{"compound": "Hf4BN2", "space_group": "R-3m, No. 166", "method": "DFT-r2SCAN", "density [g/cm³]": 13.02, "energy above competing phases [meV/atom]": 24, "cohesive energy [eV/atom]": 7.25, "states at Fermi level [per eV per atom]": 0.41}